First-principles data

| Compound | Space group | System | Theory | Remark | Result | experimental value |
|---|---|---|---|---|---|---|
| Y2AlN3 | No. 12 | - | GW (G0W0 from r²SCAN) | - | theoretical band gap 1.26 eV | - |
| Mg4In5Ga | No. 2 | (100) surface, 10.2 Å film | DFT-LDA | - | work function 3.98 eV | - |
| MoNi5 | No. 65 | point defect Fe_{Ni} (site 3 of 3), 1 in 30 | r²SCAN | - | lattice constant a 3.558 Å; lattice constant b 10.60 Å; lattice constant c 3.581 Å; mean distance from the doped site to its 12 nearest neighbours 2.526 Å; change in volume per atom 0.464 % | - |
| SnGe2SeTe2 | No. 8 | - | PET-OMat-S (machine-learned potential) | - | lowest optical phonon at the zone centre (negative if imaginary) 41.35 cm⁻¹ | - |
| beryllium oxide (BeO) | No. 176 | (0001) surface, 8.3 Å film | HSE | - | theoretical band gap 7.47 eV | bulk BeO (bromellite, P63mc): band gap = 10.2 eV |
| AtCl3 | Cmc21 | - | RS-DDH | - | theoretical band gap 2.59 eV | - |
| InAl3P3As | No. 6 | - | GFN1-xTB (tight binding) | - | elastic Debye temperature 345.5 K | - |
| Hf2ZrNi3PdAs4 | No. 8 | - | r²SCAN | - | mean electron mass 0.62 m_e | - |
| SrIrSi | P4/nmm | (100) surface, 8.2 Å film | r²SCAN | - | surface energy 1.18 J/m2 | - |
| La3SmN4 | No. 221 | - | r²SCAN+SOC | - | net moment 0.63 μB/atom | - |
| YPd4P2 | No. 12 | point defect Ag_{Pd} (site 2 of 2), 1 in 16 | GGA-PBEsol | - | density of states within about 0.4 eV of the Fermi level 0.405 states/eV per atom | - |
| GeSiC3 | Cm | neutral Ge vacancy (site 2 of 2), 50-atom cell | r²SCAN | - | density of states within about 0.4 eV of the Fermi level 0.117 states/eV per atom | - |
| GeBiSbTe4 | - | point defect Sn_{Bi} in a sheet, 1 in 4 | r²SCAN | doubtful: the k-mesh, or the interpolation on it, may be too coarse | work function 4.98 eV | - |
| In4GaTe3Se2 | No. 160 | - | DFT-LDA | - | theoretical band gap 0.00 eV | - |
| CaVGe3 | No. 194 | - | r²SCAN+D3(BJ)-ATM | - | energy of formation -0.43 eV/atom | - |
| CdHg4S2Se3 | No. 44 | (100) surface, 4.3 Å film | DFT-LDA | - | electron affinity 4.43 eV | - |
| Co3GaAl3 | R-3m | Pb substituting for Ga, 1 in 4 | EV93 | - | density of states within about 0.4 eV of the Fermi level 0.502 states/eV per atom; spin polarisation near the Fermi level 11.16 %; net spin moment of the cell 3.549 μB; largest spin moment on one atom 0.411 μB | - |
| Cr2TaNbF12 | No. 139 | - | GGA-PBEsol | doubtful: the cell and its end members may not have kept one structure | energy of mixing from CrTaF6 and CrNbF6 in the P4/mmm structure -10.11 meV/atom | - |
| Ti4Pt3 | No. 148 | point defect Hf_{Ti} (site 2 of 3), 1 in 16 | GGA-PBEsol | - | substitution energy 0.13 eV | - |
| alpha-boron | No. 166 | point defect Cr_{B} (7-fold site), 1 in 48 | TASK | - | net spin moment of the cell 3 μB; largest spin moment on one atom 2.728 μB | - |
| chalcopyrite CuGaSe2 | I-42d | (110) surface, 7.9 Å film | LDA+U | - | electron affinity 4.38 eV | CuGaSe2 (I-42d): electron affinity = 4 eV |
| WTiC2 | No. 25 | point defect v_{C}× (next to 4 Ti and 2 W), 32-atom cell | GGA-PBEsol | - | density of states within about 0.4 eV of the Fermi level 0.731 states/eV per atom | - |
| Ti5NbC2N4 | P3m1 | neutral Ti vacancy (site 5 of 5), 48-atom cell, from the pure elements | PET-OMAD-S (machine-learned potential) | - | defect formation energy 6.30 eV | - |
| Pd2Ni | Immm | (110) surface, 10.8 Å film | GGA-PBEsol | - | work function 5.22 eV | - |
| FrYO2 | No. 194 | - | r²SCAN+D3(BJ) | - | hole mass (harmonic mean over directions) 0.907 m_e | - |
| orthorhombic magnesium germanium nitride | No. 33 | point defect B_{Ge}, 1 in 8 | rev-vdW-DF2 | - | net spin moment of the cell 1 μB; largest spin moment on one atom 0.278 μB | - |
| Au6Cu5In | No. 10 | (001) surface, 13.3 Å film | HSE | doubtful: the differences between the cells may be largely numerical noise or rounding | work function 4.86 eV | - |
| beta-molybdenum disilicide | No. 180 | point defect Sn_{Si}, 16.7% Sn | HISS | - | theoretical widest gap near the Fermi level 0.495 eV; theoretical gap between filled and empty levels 0.495 eV | - |
| KHBr2 | No. 140 | (100) surface, 10.9 Å film | HISS+SOC | - | theoretical smallest direct gap 5.938 eV | - |
| Zr2Sn | No. 194 | (11-20) surface, 10.0 Å film | r²SCAN | - | surface energy 1.40 J/m2 | - |
| Ba2CaF6 | No. 71 | (010) surface, 11.9 Å film | r²SCAN | - | theoretical band gap 4.11 eV | - |
| SrAc2S2H4 | I4/mmm | (100) surface, 4.2 Å film | HSEsol | - | theoretical band gap 3.03 eV | - |